## low-density amorphous InGaZnO4 (4.75 g/cm³), O atom (bonded to 1 In, 1 Ga and 1 Zn; to 1 In, 1 Ga and 2 Zn without the defect; 2.69 Å from the defect) at interstitial H (charge +1; as a hydroxyl; nearest metals Ga at 2.4 Å, In at 2.7 Å, Zn at 2.9 Å, In at 2.9 Å and Zn at 3.2 Å)
LAK on r2SCAN geometries results
remark: such values missed their lab check; a learned potential made the glass
NQCC C_Q for ¹⁷O: -3.53 MHz